Computed values

Q: What does GGA-PBEsol give for Mn substituting for Sc in NiAs-type ScTe (P63/mmc) (1 in 18) (remark: doubtful)?
A: The substitution energy is 2.29 eV.

Task: estimate the HSE06 hybrid DFT result for a Te_Sb center in Al₈PAs₆Sb (No. 25) (1/4 substitution) (remark: doubtful: it includes the strain energy of another functional's geometry).
Answer: substitution energy 0.31 eV

Q: What does vdW-DF2 give for a Hg_Cd center in K₄CdCl₆ (No. 167) (1/4 substitution) (remark: doubtful: it includes the strain energy of another functional's geometry)?
A: The substitution energy is 1.51 eV.

Task: estimate the GGA-PBEsol result for a Ga_Si center (6-fold site) in Hf₂Ni₁₂Si₇ (No. 147) (1/14 substitution).
Answer: substitution energy 0.37 eV

Q: What does optB88-vdW give for a Ge_Sb center (site 2 of 5) in BiSb₅S₂Te₇ (No. 1) (1/10 substitution) (remark: doubtful: it includes the strain energy of another functional's geometry)?
A: The substitution energy is 0.24 eV.

Task: estimate the r2SCAN meta-GGA result for a S_O center in Ba₂MgMoO₆ (No. 225) (1/24 substitution).
Answer: substitution energy 4.15 eV

Task: estimate the HSE06 hybrid DFT result for an As_Si center (9-fold site) in Nb₅Si₃ (No. 69) (1/12 substitution).
Answer: substitution energy 0.52 eV

Q: What does r2SCAN+SOC give for a Cd_Al center (site 1 of 3) in RuCu₄Al₁₀ (No. 139) (1/20 substitution) (remark: doubtful: it includes the strain energy of another functional's geometry)?
A: The substitution energy is 0.81 eV.

Task: estimate the PET-OMAD-S (machine-learned potential) result for a Bi_Sb center in AgSbO₃ (No. 12) (1/6 substitution).
Answer: substitution energy 2.04 eV

Task: estimate the r2SCAN meta-GGA result for Br substituting for S (site 1 of 2) in 4H-ZnS (P63mc) (1 in 16).
Answer: substitution energy 2.46 eV

Q: What does TM give for a Rh_Zr center in monoclinic ZrO₂ (No. 14) (1/8 substitution) (remark: doubtful: it includes the strain energy of another functional's geometry)?
A: The substitution energy is 9.59 eV.

Task: estimate the r2SCAN+rVV10 result for a Sn_Sc center in SrSc₂O₄ (No. 227) (1/8 substitution).
Answer: substitution energy 6.70 eV

Q: What does HSE06 hybrid DFT give for a Mg_Bi center in tetragonal zircon BiVO₄ (No. 141) (1/6 substitution) (remark: doubtful: it includes the strain energy of another functional's geometry)?
A: The substitution energy is -0.07 eV.

Q: What does DFT-LDA give for a Br_I center in Mo₃S₃I (No. 148) (1/4 substitution) (remark: doubtful: it includes the strain energy of another functional's geometry)?
A: The substitution energy is -0.45 eV.

Task: estimate the HSE06 hybrid DFT result for a Ru_Rh center in EuRhAl₄Si₂ (No. 123) (1/4 substitution) (remark: doubtful: it includes the strain energy of another functional's geometry).
Answer: substitution energy 0.94 eV

Q: What does PET-OMat-S (machine-learned potential) give for Pt substituting for Pd (next to 6 Sn and 3 Y) in YPdSn (P31m) (1 in 9)?
A: The substitution energy is -0.32 eV.

Task: estimate the r2SCAN+rVV10 result for a Bi_Ge center in BaSrGeSe₄ (No. 11) (1/4 substitution) (remark: doubtful: it includes the strain energy of another functional's geometry).
Answer: substitution energy 1.81 eV

Task: estimate the r2SCAN+D3(BJ) result for Bi substituting for W (next to 5 S and 1 Te) in a sheet of W2S3Te (1 in 12).
Answer: substitution energy 4.58 eV

Task: estimate the BLYP result for a Pd_Ni center in Sc₅Ni₂Sn (No. 69) (1/8 substitution) (remark: doubtful: it includes the strain energy of another functional's geometry).
Answer: substitution energy -0.74 eV

Task: estimate the r2SCAN meta-GGA result for a P_Ge center (site 3 of 5) in Ge₅Si₂C (No. 6) (1/20 substitution).
Answer: substitution energy 0.81 eV

Q: What does MACE-MPA-0 (machine-learned potential) give for C substituting for P (site 4 of 8) in Ta3Nb5P8 (Cm) (1 in 16)?
A: The substitution energy is 2.30 eV.

Q: What does PET-MAD-S 1.6 (machine-learned potential) give for a Ga_Au center (site 1 of 2) in YAu₃ (No. 59) (1/24 substitution)?
A: The substitution energy is 0.24 eV.

Q: What does BEEF-vdW give for a B_Si center in gamma-Y₂Si₂O₇ (1/8 substitution) (remark: doubtful: it includes the strain energy of another functional's geometry)?
A: The substitution energy is 4.18 eV.

Task: estimate the MACE-MPA-0 (machine-learned potential) result for a Cu_Pb center in plattnerite (PbO₂) (1/8 substitution).
Answer: substitution energy 3.14 eV